First-principles data

crystal	space group	method	remark	result
Al₂Pt₄ScY	#187	r²SCAN	-	mean Bader charge (Y) 1.82 e; mean Bader charge (Sc) 1.72 e; mean Bader charge (Pt) -1.86 e; mean Bader charge (Al) 1.94 e
Fe5Zn2Ga	I4/mmm	r²SCAN	-	nearest neighbours (Fe–Fe) 2.53 Å; nearest neighbours (Fe–Ga) 2.53 Å; nearest neighbours (Zn–Zn) 2.53 Å
C11H13ClN2O	P-1	HSE	-	calculated least direct gap 3.98 eV; calculated band gap with spin-orbit coupling 3.98 eV
Hf₂Mg₂Pt₃	#166	r²SCAN	-	formation energy -0.96 eV/atom
Tm₂Zn₁₇	#166	r²SCAN	metallic, and in good metals electrons carry most of the heat	electronic thermal conductivity by Wiedemann Franz at 300 K 43 W/(m K); bulk over shear modulus 1.55; longitudinal sound speed 4.67 km/s; transverse sound speed 2.75 km/s; mean sound speed 3.05 km/s; Debye temperature 366 K; minimum lattice thermal conductivity 0.92 W/(m K)
H₄IP	#129	r2SCAN shifted to the HSE06 gap with spin–orbit coupling	-	onset of direct absorption at 1 per μm 4.66 eV; calculated onset above band gap 0.14 eV; onset of direct absorption at 10 per μm 4.92 eV; direct absorption at 589 nm 0.00 per μm; efficiency of an ideal solar cell 0.5 μm thick by direct absorption 0.0 %
CoLaRu	#74	r²SCAN	-	volume 18.2 Å³/atom
Mg₄Pt₄Si₃	#15	r²SCAN	-	states at the Fermi level 0.18 per eV per atom
BiLa₄SbTe₂	#10	r2SCAN+rVV10	-	width of hyperbolic range 0.00 eV; mean interband ε2 from 800 to 2500 nm 0.67
Cs₆MoP₄	#186	r2SCAN+rVV10	-	hole mass (in the ab plane) 1.9 m_e; hole mass (along c) 1.2 m_e
α-MnCl₂·4H₂O	-	r2SCAN+U+rVV10	-	electron mass (at 6° from the normal to the ab plane) 0.42 m_e; electron mass (at 6° from a) 0.43 m_e; electron mass (along b) 0.44 m_e
Y3CoC4	P-1	r²SCAN	-	unscreened plasma energy of free electrons 2.89 eV; least unscreened plasma energy over polarisations 2.06 eV; lowest plasmon 14.16 eV; plasmonic quality −ε1/ε2 at 633 nm 0.18; sunlight absorbed by an opaque piece 50 %; daylight through a 10 nm film 36 %